gas-phase reaction GaCl2(O2CH) → GaCl2 + O2CH / a collision-limit estimate on ωB97M(2)//PBE0-D3(BJ) (remark: not checked against measurements) / log10 of an upper bound on the high-pressure rate constant in s⁻¹ at 200 °C: -30.0 / log10 of an upper bound on the high-pressure rate constant in s⁻¹ at 300 °C: -21.4 / log10 of an upper bound on the high-pressure rate constant in s⁻¹ at 400 °C: -15.3
bixbyite In2O3 (Ia-3), nitrogen on the oxygen site next to fluorine on the oxygen site, most favourable atomic arrangement for each defect charge / DD-r2SCAN (remark: not checked against measurements) / relaxation volume ΔV_rel of the +1 charge state, Fermi energy at the valence band edge: 4.6 Å³ / relaxation volume (charge state +1, electron reservoir at the CBM): 10.3 Å³